[r2SCAN+U+rVV10] Mn2IBr2F [P3m1, #156]: magnetic moment on the iodine atom = 0.08 μB, magnetic moment on the fluorine atom = -0.05 μB
[r²SCAN] Hf2Ta3Ir [P63/mmc]: imaginary part of the interband dielectric function at 3 eV = 14, imaginary part of the interband dielectric function at 5 eV = 9.7